First-principles data

freestanding HfO₂ thin film with (111) surfaces and 5 cation layers derived from the cubic P-43m structure, with 2 × (O replaced by 2 F) on each face per 44 Å² cell by r2SCAN+rVV10 (remark: not checked against measurements; the film left that phase as it relaxed, and what it became depends on the search) → layer-resolved ECoN averaged over both slab faces, cation layer 1 from the surface 5.6, layer-resolved ECoN averaged over both slab faces, cation layer 2 from the surface 6.0, layer-resolved ECoN averaged over both slab faces, cation layer 3 from the surface 6.1